r2SCAN+rVV10 gives an inhibitor layer of acetic acid (bound by AcOH + H* → C2H3O2* + H2) on Si(100)-(2×1), with one H on each dimer atom (1.18 nm² cell, 0.8 molecules per nm²) (remark: this layer may not form) a highest occupied level of the slab (relative to vacuum) of -4.79 eV and a lowest unoccupied level of the slab (relative to vacuum) of -3.14 eV. r2SCAN+rVV10 predicts that an inhibitor layer of phenol (bound by phenol → C6H5O* + H*, opening a bond of the surface) on methylated amorphous SiO2 (a model of SiOCH), with 2.8 Si-CH3 and 1.4 OH per nm² (1.45 nm² cell, 0.7 molecules per nm²) (remark: one patch of a glass that a learned potential made; the slab may have a lower form; this layer may not form) has a highest occupied level of the slab (relative to vacuum) of -6.07 eV and a lowest unoccupied level of the slab (relative to vacuum) of -1.19 eV. r2SCAN+rVV10 predicts that hydroxylated monoclinic HfO2(001), with 7.6 bridging OH per nm², after replacing 3.8 OH per nm² by Cl (1.05 nm² cell) has a highest occupied level of the slab (relative to vacuum) of -7.54 eV and a lowest unoccupied level of the slab (relative to vacuum) of -3.12 eV. HSE06-D3(BJ)//r2SCAN+rVV10 gives bare Si0.5Ge0.5(100), with buckled dimers (p(2×2)) (1.22 nm² cell) (remark: one random arrangement of the alloy) a highest occupied level of the slab (relative to vacuum) of -5.44 eV and a lowest unoccupied level of the slab (relative to vacuum) of -4.52 eV. r2SCAN+rVV10 predicts that the etch step (*Ge)2(*GeH)GeH + NH3(g) → (*Ge)2GeH(NH2) + *GeH2 (NH3 breaking the Ge-Ge dimer bond) on germanium (100) surface in the 2×1 reconstruction with one hydrogen atom at each end of every dimer (supercell cross-section 1.28 nm²) (remark: its k-points omit Γ, so the gap may be too wide) has a highest occupied level of the slab (before the step, relative to vacuum) of -4.92 eV and a lowest unoccupied level of the slab (before the step, relative to vacuum) of -3.54 eV.